B3LYP-D4/C-PCM predicts that the aqueous cleavage of the Si-Si bond of Si(OH)F-Si on an edge of a ten-atom cage cut from silicon and capped with H, as on a (100) face (a cluster model of silicon) by acid hydrolysis with H3O⁺ (3 further explicit waters, etchant at 1 mol/L, associative path) (remark: this method missed its lab check; probably too high, as the hydronium must stay beside the bond) has a Gibbs free energy increase at 25 °C between the two points that define the ωB97M-V barrier of 138.0 kJ/mol.
B3LYP-D4/C-PCM predicts that SiH2(SiH3)-H + F⁻ + NH4⁺ (aq), Si-H bond cleavage (Si cluster) (1 M pre-complexed etchant, +3 explicit H2O, associative route) (remark: this method missed its lab check) has a Gibbs free energy increase at 25 °C between the two points that define the ωB97M-V barrier of 106.4 kJ/mol.
B3LYP-D4/C-PCM predicts that the aqueous cleavage of the Si-O bond of Si(OSiH3)(OH)2-OH (a cluster model of SiO2) by H2PO4⁻ (3 further explicit waters, etchant at 1 mol/L, associative path) (remark: this method missed its lab check) has a Gibbs free energy increase at 25 °C between the two points that define the ωB97M-V barrier of 52.7 kJ/mol.
B3LYP-D4/C-PCM predicts that the wet-etch cleavage of the Si–O linkage of the Si cluster SiH(SiH3)2–OH by water in aqueous medium (extra explicit H2O: 3, medium: pure water, mechanism: associative) (remark: this method missed its lab check) has a Gibbs free energy increase at 25 °C between the two points that define the ωB97M-V barrier of 103.1 kJ/mol.
B3LYP-D4/C-PCM predicts that the aqueous cleavage of the Ge-O bond of GeH(SiH3)2-OH (a cluster model of SiGe) by HF with H3O⁺ (3 further explicit waters, etchant at 1 mol/L, its parts already together, associative path) (remark: this method missed its lab check; rough, as its top isn't a saddle) has a Gibbs free energy increase at 25 °C between the two points that define the ωB97M-V barrier of 14.7 kJ/mol.
B3LYP-D4/C-PCM predicts that the aqueous cleavage of the Si-O bond of Si-OH at a corner of the cage Si4O6, whose other corners bear H (a cluster model of SiO2) by water (extra explicit H2O: 3, medium: pure water, mechanism: associative) (remark: this method missed its lab check) has a Gibbs free energy increase at 25 °C between the two points that define the ωB97M-V barrier of 37.0 kJ/mol.
B3LYP-D4/C-PCM predicts that aqueous-phase Si–O bond scission by HF + H3O⁺ in the SiO2 model cluster Si(OH)3-OSi(OSiH3)3 (1 M pre-complexed etchant, +3 explicit H2O, associative route) (remark: this method missed its lab check) has a Gibbs free energy increase at 25 °C between the two points that define the ωB97M-V barrier of 58.0 kJ/mol.
B3LYP-D4/C-PCM predicts that SiF2NH(SiH2NH)3 ring (cluster model of silicon nitride) + F⁻ in water, cleavage of the Si-N bond of SiF2-NH (extra explicit waters: 3, etchant: 1 M, mechanism: associative) (remark: this method missed its lab check; ωB97M-V's Si-N barriers are far below those from measured etch rates) has a Gibbs free energy increase at 25 °C between the two points that define the ωB97M-V barrier of 62.4 kJ/mol.
B3LYP-D4/C-PCM gives the aqueous cleavage of the Si-Si bond of SiH3-SiH3 (a cluster model of silicon) by F⁻ (no further explicit waters, etchant at 1 mol/L, associative path) (remark: this method missed its lab check; rough, as its top isn't a saddle; with so few waters the barrier may be far off) a Gibbs free energy increase at 25 °C between the two points that define the ωB97M-V barrier of 37.9 kJ/mol.
B3LYP-D4/C-PCM gives the reaction of water with Si(SiH3)3-Cl (a cluster model for silicon previously etched with a halogen) that breaks the Si-Cl bond in aqueous solution (extra explicit H2O: 6, medium: pure water, mechanism: direct with no adduct) (remark: this method missed its lab check) a Gibbs free energy increase at 25 °C between the two points that define the ωB97M-V barrier of 42.4 kJ/mol.
B3LYP-D4/C-PCM gives the aqueous cleavage of the Si-O bond of Si(OH)3-OAs(OH)2 (a cluster model of arsenic-doped oxide) by water (helped by NH3) (3 further explicit waters, etchant at 1 mol/L, associative path) (remark: this method missed its lab check) a Gibbs free energy increase at 25 °C between the two points that define the ωB97M-V barrier of 56.1 kJ/mol.
B3LYP-D4/C-PCM gives the aqueous peroxyacetic-acid/HF oxidation of the Ge-Si bond in GeH2(OH)-SiH3 (a SiGe cluster model) (3 extra waters included explicitly, relative to the preassociated etchant at 1 M, multistep oxidation path) (remark: this method missed its lab check; ωB97M-V's barriers for Ge and SiGe are far above those from measured etch rates) a Gibbs free energy increase at 25 °C between the two points that define the ωB97M-V barrier of 63.3 kJ/mol.